DFT results

Compound; System; Method; Remark; Result
pseudomorphic Al0.25Ga0.75N on GaN(0001); "N atom (bonded to 3 Ga at 1.91 to 1.97 Å and 1 Al at 1.93 Å; 2.3 Å from the defect's centre; 1.6 Å into the Al0.25Ga0.75N from the interface at the N face (000-1) of GaN) at interstitial H (charge -1; 0.3 Å into the Al0.25Ga0.75N from the interface at the N face (000-1) of GaN) in a stack"; PBEsol ΔSCF on HSE06 geometries; "atoms' shifts narrowly missed their lab check; one small model of the interface; the alloy is an ordered stand-in"; "N 1s binding energy shift with respect to the same atom without the defect -0.73 eV; initial-state term of ΔEB(N 1s) relative to the same atom in the defect-free model -0.71 eV; final-state (screening) contribution to the N 1s binding energy shift relative to the same atom in the defect-free structure -0.02 eV"
bare Ta(110) surface; "N atom (in N2; bonded to N, and to 3 Ta of the surface; one of 2 alike) of reacted N2O (split into N2 (on Ta) and O (on Ta)), coverage 0.81 × 10¹⁴ cm⁻²"; RPBE ΔSCF on r²SCAN+rVV10 geometries; "not checked against measurements; other products may be lower"; N 1s XPS BE shift (ref. N bonded to N in N2O gas, adsorbate-free surface WF added) -5.50 eV
bare Mo(110) surface; "N atom (in C2H6N; bonded to 2 C, and to 2 Mo of the surface) of reacted W(NtBu)2(NMe2)2 (split into C10H24N3W (on Mo) and C2H6N (on Mo)), coverage 0.65 × 10¹⁴ cm⁻²"; r²SCAN ΔSCF on r²SCAN+rVV10 geometries; "not checked against measurements; other products may be lower"; "core-level N 1s binding-energy shift (relative to N bonded to 2 C and W in gaseous W(NtBu)2(NMe2)2, after adding the adsorbate-free surface's work function) -0.21 eV; initial-state part of the N 1s shift (relative to N bonded to 2 C and W in gaseous W(NtBu)2(NMe2)2, after adding the adsorbate-free surface's work function) 1.86 eV; final-state (screening) part of the N 1s shift (relative to N bonded to 2 C and W in gaseous W(NtBu)2(NMe2)2, after adding the adsorbate-free surface's work function) -2.07 eV"
hydroxylated anatase TiO2(001) surface (4.7 terminal OH/nm²); "N atom (in C7H11NTi; bonded to 2 C and Ti) of the adsorbed product of the step O-H* + O-Ti(C5H5)(NMe2)2* → (O)2Ti(C5H5)(NMe2)* + HNMe2 (earlier: TiCp(NMe2)3 binds at O-H and loses NMe2 as HNMe2), coverage 0.78 × 10¹⁴ cm⁻²"; HSE06 ΔSCF on r²SCAN+rVV10 geometries; "not checked against measurements; the real surface's full reconstruction is left out; the product may have lower forms"; core-level N 1s binding-energy shift (relative to N bonded to 2 C and Ti in gaseous TiCp(NMe2)3) 0.17 eV
(101) surface of α-cristobalite SiO2 with a single-silanol density of 4.9 nm⁻²; "N atom (in C12H31GaN3; bonded to H, 2 C and Ga; donating an H bond to O) of reacted Ga(NEt2)3 (turned into C12H31GaN3 (with H from the slab, on O)), coverage 0.61 × 10¹⁴ cm⁻²"; HSE06 ΔSCF on r²SCAN+rVV10 geometries; "not checked against measurements; other products may be lower"; core-level N 1s binding-energy shift (relative to N bonded to 2 C and Ga in gaseous Ga(NEt2)3) 2.78 eV
Si3N4/Al0.25Ga0.75N stack with interfaces on the polar Al0.25Ga0.75N faces; "N atom (bonded to 2 Al at 1.90 to 1.96 Å and 2 Ga at 1.92 to 1.95 Å; 2.3 Å from the defect's centre; 5.9 Å into the Al0.25Ga0.75N from the interface at the N face (000-1) of Al0.25Ga0.75N) at interstitial H (charge -1; 4.6 Å into the Al0.25Ga0.75N from the interface at the N face (000-1) of Al0.25Ga0.75N) in a stack"; r²SCAN ΔSCF on HSE06 geometries; "atoms' shifts narrowly missed their lab check; one small model of the interface"; N 1s binding energy shift with respect to the same atom without the defect -0.55 eV
non-crystalline Si2N2O with 1.7 NH2, 3.4 OH and 3.4 NH terminations per nm²; "N atom (bonded to 2 C and Hf; accepting an H bond from N; one of 4 alike) of intact adsorbed Hf(NMe2)4, coverage 0.85 × 10¹⁴ cm⁻²"; r²SCAN ΔSCF on r²SCAN+rVV10 geometries; "not checked against measurements; one small patch, and a learned potential made the glass; the surface is metastable, as it has a lower form"; "N 1s ΔBE (ref.: N bound to 2 C and 1 Hf in gaseous Hf[N(CH3)2]4) -0.44 eV; initial-state contribution to the N 1s core-level shift relative to N bonded to 2 C and Hf in gas-phase Hf(NMe2)4 0.40 eV; N 1s binding-energy shift due to final-state effects, relative to nitrogen bonded to 2 C and Hf in gaseous tetrakis(dimethylamido)hafnium -0.84 eV"
Ge(100)-(2×1) with every dimer capped by one OH and one H, the OH groups aligned on one side of the row; "N atom (in C11H24HfN3; bonded to H, 2 C and Hf; donating an H bond to O) of reacted HfCp(NMe2)3 (turned into C11H24HfN3 (with H from the slab, on O)), coverage 0.78 × 10¹⁴ cm⁻²"; PBEsol ΔSCF on r²SCAN+rVV10 geometries; "not checked against measurements; other products may be lower"; N 1s binding-energy shift relative to gas-phase HfCp(NMe2)3 (N bonded to 2 C and Hf), averaged over 3 atoms of this kind 1.22 eV
amorphous Al2O3 with 7.2 OH per nm²; "N atom (in C16H41N4Ta; bonded to H, 2 C and Ta; donating an H bond to O) of reacted Ta(NtBu)(NEt2)3 (turned into C16H41N4Ta (with H2 from the slab, on O)), coverage 0.45 per nm²"; r²SCAN ΔSCF on r²SCAN+rVV10 geometries; "not checked against measurements; one small patch, and a learned potential made the glass; the surface is metastable, as it has a lower form; other products may be lower"; "N 1s binding energy shift with respect to N bonded to 2 C and Ta in gas-phase TBTDET 1.39 eV; initial-state part of the N 1s shift (relative to N bonded to 2 C and Ta in gaseous Ta(NtBu)(NEt2)3) 1.60 eV; final-state (screening) part of the N 1s shift (relative to N bonded to 2 C and Ta in gaseous Ta(NtBu)(NEt2)3) -0.21 eV"
c-In2O3; Hf_{In}–N_{O} center, charge 0, on the In site with 6 O at 2.13 to 2.23 Å, atom: N with 1 Hf at 2.07 Å and 3 In at 2.13 to 2.20 Å, part of the defect; PBEsol ΔSCF on r²SCAN geometries; such values missed their lab check; N 1s XPS chemical shift vs. N on the O site (q = -1) 0.36 eV
bare Rh(111) surface; "N atom (in C8H24N4Ta; bonded to 2 C and Ta, and to Rh of the surface; one of 2 alike) of reacted Ta(NMe2)5 (split into C8H24N4Ta (on Rh) and C2H6N (on Rh)), coverage 1.01 × 10¹⁴ cm⁻²"; RPBE ΔSCF on r²SCAN+rVV10 geometries; "not checked against measurements; other products may be lower"; core-level N 1s binding-energy shift (relative to N bonded to 2 C and Ta in gaseous Ta(NMe2)5, a mean over 5 such atoms, after adding the adsorbate-free surface's work function) 0.54 eV
HfO2 (amorphous, 6.7 surface OH per nm²); "N atom (in C7H12HfNO; bonded to 2 C and Hf) of the adsorbed product of the step O-Hf(C5H5)(NMe2)2* + H2O → O-Hf(C5H5)(NMe2)(OH)* + HNMe2 (earlier: HfCp(NMe2)3 binds at O-H and loses NMe2 as HNMe2), coverage 0.84 × 10¹⁴ cm⁻²"; PBEsol ΔSCF on r²SCAN+rVV10 geometries; "not checked against measurements; one small patch, and a learned potential made the glass; the product may have lower forms"; N 1s binding-energy shift relative to gas-phase HfCp(NMe2)3 (N bonded to 2 C and Hf), averaged over 3 atoms of this kind -0.90 eV